Calculated properties

1. α-cristobalite SiO2(101) with 4.9 single silanols per nm², band of the torsion of OH bonded to Si (mixed with the motion of the slab's own bonds; the highest in wavenumber of 3 such; one mode per cell) at the reacting site after the step Si-O-H* + HfCl4 → Si-O-HfCl3* + HCl (earlier: SiCl4 binds at O-H and loses Cl as HCl, then H2O replaces the grafted group's Cl with OH, releasing HCl (three times)), 1.6 nm² cell: DFT (PBEsol) (remark: not checked against measurements; the product may have lower forms; less sure, as it couples to atoms that were held) per-cell infrared absorption intensity for light polarized normal to the surface 9.2 km/mol